Computed values

We ran HISS on Cl on O's site in amorphous InGaZnO4 (cooled at 270 K/ps) (at an O site originally bonded to Zn at 1.87 Å, Zn at 1.98 Å, In at 2.08 Å, In at 2.22 Å) (remark: a learned potential made the glass; not checked against measurements; one site in one model; includes a lasting rearrangement of the glass) and found that its (+/−) thermodynamic transition level below the conduction band edge is -0.15 eV.